First-principles data

PBEsol on r2SCAN+rVV10 geometries gives a free-standing (001) film of 6 cation layers cut from tetragonal (P42/nmc) Hf0.5Zr0.5O2 (indexed on a 3.6 × 3.6 × 5.2 Å cell, Hf and Zr in alternate planes, with 1 × (O added as a peroxide) on each face per 26 Å² cell) (remark: not checked against measurements) a surface energy γ (mean of both faces, relative to the crystal and free O2 at 0 K) of 1.33 J m⁻², an E_form from bulk monoclinic P21/c and free molecular O2 at 0 K of 462.4 meV per cation, a bulk energy difference ΔE, parent phase minus monoclinic (P21/c) phase of 106.7 meV per cation, an adsorption energy per O atom as peroxide, relative to the bare film and O2 (negative if favorable) of -0.097 eV and an absolute vacuum-level difference between the two surfaces of 0.00 eV.

r2SCAN+rVV10 predicts that a vacuum-separated ZrO2 (100) slab containing 6 cation planes and constructed from the antipolar orthorhombic structure (space group Pbca) (O exchanged for NH on both surfaces at 1 per 27 Å² each, indexed to lattice parameters 10.1, 5.3 and 5.1 Å) (remark: not checked against measurements) has a surface energy γ (mean of both faces, relative to the crystal and free NH3 and H2O at 0 K) of 2.87 J m⁻², an energy with respect to the bulk monoclinic (P21/c) phase and isolated NH3 and H2O molecules at 0 K of 820.7 meV per cation, a bulk energy difference ΔE, parent phase minus monoclinic (P21/c) phase of 21.0 meV per cation and an E_sub per O replaced by NH (referenced to the clean slab, NH3 consumed, H2O formed, negative if favored) of 1.260 eV.

r2SCAN on r2SCAN+rVV10 geometries predicts that a free-standing (100) film of 6 cation layers cut from monoclinic (P21/c) HfO2 (with 2 HCl taken up on each face per 27 Å² cell) (remark: not checked against measurements) has a surface energy γ (mean of both faces, relative to the crystal and free HCl at 0 K) of -0.12 J m⁻², an E_form from bulk monoclinic P21/c and free molecular HCl at 0 K of -35.1 meV per cation and a mean HCl uptake energy per molecule, relative to the adsorbate-free film (negative if downhill) of -1.773 eV.